crystal; system; functional; principal ¹³C hyperfine value (smallest in size) [MHz]; principal ¹³C hyperfine value (middle in size) [MHz]; principal ¹³C hyperfine value (largest in size) [MHz]; core-polarization part of the isotropic ¹³C hyperfine coupling [MHz]
4H-silicon carbide; silicon vacancy, 4H polytype, charge -3, spin 1/2, on the quasi-cubic site of Si, about Cs symmetry, nucleus: C with 3 Si at 1.83 to 1.84 Å, with the most spin; HSE; 57.3; 57.3; 231; -66.5